DFT results

Pd2PtAl3 in P4/mmm | r2SCAN meta-GGA | density of states within about 0.2 eV of the Fermi level 0.304 states/eV per atom | Drude plasma energy (mean over directions) 7.545 eV | Drude plasma energy (in the basal plane) 7.864 eV | Drude plasma energy (along c) 6.863 eV | resistivity times mean free path, ρλ (mean over directions) 9.026 10⁻¹⁶ Ω m² | resistivity times mean free path, ρλ (in the basal plane) 8.378 10⁻¹⁶ Ω m²
Al4CaSrO8 in Pm | r2SCAN meta-GGA (remark: doubtful) | hole mass (harmonic mean over directions) 1.056 m_e